DFT results

| crystal | space group | case | functional | remark | result |
|---|---|---|---|---|---|
| Ti3Al(0001)/K2Te(111) | - | - | r²SCAN+rVV10 | this method failed a lab check: work of separation | interface separation energy 0.915 J m⁻² |
| hexagonal Si3N4(0001)/GaP(111)B junction | - | - | r²SCAN+rVV10 with HSE06 band edges | - | barrier height for holes going from Si3N4 to GaP -1.08 eV; barrier height for electrons going from GaP to Si3N4 2.50 eV |
| In0.4375Ga0.5625As/In0.625Ga0.375As0.5P0.5 interface, coherently strained to (001)-oriented In0.375Al0.625As | - | - | HSE06 + spin-orbit coupling | - | barrier height for electrons going from In0.4375Ga0.5625As to In0.625Ga0.375As0.5P0.5 0.164 eV; barrier height for holes going from In0.4375Ga0.5625As to In0.625Ga0.375As0.5P0.5 0.209 eV; computed band gap of In0.4375Ga0.5625As 0.719 eV; computed band gap of In0.625Ga0.375As0.5P0.5 1.09 eV |
| ZrTa2B6 | P6/mmm | partner: Cu(111) | r²SCAN+rVV10 | - | adhesion energy per unit area on Cu(111) calculated with r2SCAN+rVV10 3.21 J m⁻²; wetting ratio with the copper (111) surface calculated using r2SCAN with the rVV10 van der Waals correction 0.86; r2SCAN+rVV10 interfacial energy with Cu(111) 1.00 J m⁻² |
| InHf3B4 | P-6m2 | - | DFT (r2SCAN) | the crystal is unstable | energy liberated by reaction with solid Al 0.55 eV per Al atom |
| NiAl(110)/Sr3Sn2O7(100) | - | - | r²SCAN+rVV10 | - | minimum distance across the interface d_min 1.86 angstrom; potential step due to the interface dipole 3.46 eV |
| Cu on GaAs(110) | - | - | DFT (r2SCAN) | - | interfacial energy γ 1.10 J m⁻² |
| P63/mmc Ru(0001) on Im-3m Mo(111), fit 2 | - | - | r²SCAN+rVV10 | - | interface separation energy 4.85 J m⁻²; minimum distance across the interface d_min 2.40 angstrom; work function of Ru minus that of Mo 1.30 eV |
| P63mc CdS(11-20) on P-3m1 CaMg2N2(10-11) | - | - | r²SCAN+rVV10 with HSE06 band edges | - | barrier height for holes going from CdS to CaMg2N2 -0.886 eV; barrier height for electrons going from CaMg2N2 to CdS -2.00 eV |
| F-43m ZnS(100) on P42/nmc ZrO2(100) | - | - | r²SCAN+rVV10 with HSE06 band edges | - | barrier height for holes going from ZnS to ZrO2 2.15 eV; barrier height for electrons going from ZrO2 to ZnS -0.143 eV |
| RbF(100)/LiCoO2(10-14) | - | - | r²SCAN+rVV10 | - | interface separation energy 0.625 J m⁻²; minimum distance across the interface d_min 2.04 angstrom; potential step due to the interface dipole -2.70 eV |
| LaSBr | Pnma | - | r²SCAN+rVV10 | - | net spin moment 0.00 μB per atom |
| NiTa2N3 | P63/mcm | - | DFT (r2SCAN) | the magnetic order is undecided | net spin moment 0.33 μB per atom |
| ZnO(0001)A/Ca2SnO4(010) | - | - | r²SCAN+rVV10 | - | interface separation energy 2.03 J m⁻²; minimum distance across the interface d_min 1.91 angstrom; potential step due to the interface dipole 0.462 eV |
| Co2FeAl(100)/CaZrO3(010), fit 2 | - | - | r²SCAN+rVV10 | - | minimum distance across the interface d_min 1.88 angstrom; potential step due to the interface dipole 0.756 eV |
| MgBr2(0001)/MgSe2(100) junction | - | - | r²SCAN+rVV10 with HSE06 band edges | - | barrier height for holes going from MgBr2 to MgSe2 -2.00 eV; barrier height for electrons going from MgSe2 to MgBr2 0.794 eV |
| BaS(100)/ScAuSn(110) junction, fit 2 | - | - | r²SCAN+rVV10 with HSE06 band edges | - | barrier height for holes going from BaS to ScAuSn -2.91 eV; barrier height for electrons going from ScAuSn to BaS 0.00384 eV |
| GaP(110)/La2Hf2O7(110) junction | - | - | r²SCAN+rVV10 with HSE06 band edges | - | barrier height for holes going from GaP to La2Hf2O7 2.62 eV; barrier height for electrons going from La2Hf2O7 to GaP -1.07 eV |
| NbRu(111)/AlN(10-10), fit 2 | - | - | r²SCAN+rVV10 | - | minimum distance across the interface d_min 2.08 angstrom; potential step due to the interface dipole 0.428 eV |
| Pt(100)/SnO(001) interface | - | - | r²SCAN+rVV10 with HSE06 band edges | this method failed a lab check: a barrier's change between two metals on one substrate | E_c − E_F at the interface 0.188 eV; E_F − E_v at the interface 0.0539 eV |
| AgBr(100)/BaZrO3(100) | - | - | r²SCAN+rVV10 | - | interface separation energy 0.912 J m⁻²; minimum distance across the interface d_min 2.78 angstrom; potential step due to the interface dipole 1.70 eV |
| Ta2N(0001)/Na2Se(111) | - | - | r²SCAN+rVV10 | this method failed a lab check: work of separation | interface separation energy 0.737 J m⁻² |
| LaNaO2 | I4_1/amd | - | DFT (r2SCAN) | - | incompressibility 87 GPa |
| LuBO3 | P6_3/m | - | DFT (r2SCAN) | - | shear modulus G 77 GPa; E-modulus 201 GPa |
| ScB12(100)/SrO(100) | - | - | r²SCAN+rVV10 | this method failed a lab check: work of separation | interface separation energy 2.03 J m⁻² |
| SrHg(110)/SrF2(110) interface | - | - | r²SCAN+rVV10 with HSE06 band edges | this method failed a lab check: a barrier's change between two metals on one substrate | E_c − E_F at the interface 1.12 eV; E_F − E_v at the interface 7.95 eV |
| Nb3SiTe6 | Pnma | - | r²SCAN+rVV10 | - | computed band gap E_g 0.00 eV |
| In0.125Ga0.875As0.1875Sb0.8125/In0.25Al0.1875Ga0.5625Sb interface, coherently strained to (001)-oriented GaSb | - | - | HSE06 + spin-orbit coupling | - | barrier height for electrons going from In0.125Ga0.875As0.1875Sb0.8125 to In0.25Al0.1875Ga0.5625Sb 0.405 eV; barrier height for holes going from In0.125Ga0.875As0.1875Sb0.8125 to In0.25Al0.1875Ga0.5625Sb -0.0737 eV; computed band gap of In0.125Ga0.875As0.1875Sb0.8125 0.355 eV; computed band gap of In0.25Al0.1875Ga0.5625Sb 0.686 eV |
| IrGe/Si(100) stack | - | - | DFT (r2SCAN) | - | interfacial energy γ -0.134 J m⁻² |
| hexagonal Co(10-11)/perovskite CaSnO3(001) | - | - | r²SCAN+rVV10 | this method failed a lab check: work of separation | interface separation energy 2.03 J m⁻² |
| Au(111)/cubic ZrO2(110), fit 2 | - | - | r²SCAN+rVV10 | this method failed a lab check: work of separation | interface separation energy 0.972 J m⁻² |
| monolayer WSe2 on VSe2 | - | - | r²SCAN+rVV10 with HSE06 band edges | this method failed a lab check: a barrier's change between two contacts, against spectra | E_c − E_F at the interface 1.49 eV; E_F − E_v at the interface 0.257 eV |